DFT results

When the (0001) surface of TaRu3 in P-6m2 (ending in Ta over Ru and, on the other side, ending in Ru over Ru and Ru) is calculated with DFT (r2SCAN), the γ_avg is 2.90 J/m2 and the directionally averaged mean tensile surface stress f is 3.1 N/m.
We ran r²SCAN+rVV10 with HSE06 band edges on K(Ba) in hexagonal AgBaAs in P6₃/mmc, No. 194 (in the growth limit that most favours this defect) and found that its formation energy for E_F in the middle of the band gap is -0.34 eV.
When V(Se) in cubic ordered ZnSe₀.₇₅S₀.₂₅ in P-43m, No. 215 (in the growth limit that most favours this defect) is calculated with r²SCAN with HSE06 band edges (remark: further charges may be stable), the E_form at the VBM (q = +2) is -0.56 eV, the E_form at the VBM (q = 0) is 2.25 eV, the E_form at the VBM (q = -1) is 4.61 eV and the E_form at the VBM (q = -2) is 6.86 eV.
When hexagonal GaLiGe(10-10) in P6₃mc, No. 186 (outermost layer GaGe, subsurface GaGe) is calculated with DFT (r2SCAN), the electron work function is 5.0 eV.
We ran r²SCAN+rVV10 on rhombohedral ordered Mg₀.₂Cd₀.₈Se(11-20) in R3m, No. 160 (outermost layer MgCd₄Se₅, subsurface MgCd₄Se₅, from the bulk band edges) and found that its electron affinity is 4.7 eV.
We ran DFT (r2SCAN) on monoclinic Ag₂Mg₃Y₂(010) in C2/m, No. 12 (outermost layer Ag2Mg3Y2, subsurface Ag2Mg3Y2) and found that its Y surface-atom displacement along the outward normal, referenced to the slab center is -0.20 Å and its Ag surface-atom displacement along the outward normal, referenced to the slab center is -0.13 Å.
We ran DFT (r2SCAN) on cubic SnV₃(111) in Pm-3n, No. 223 (outermost layer half a layer of Sn, subsurface 3 V) and found that its electron work function is 4.1 eV.
We ran r²SCAN+rVV10 with HSE06 band edges on Si(Al) in rhombohedral ordered In₀.₅Al₀.₅Sb in R3m, No. 160 and found that its unpaired-spin count for q = +1 is 0.00 and its unpaired-spin count for q = 0 is 1.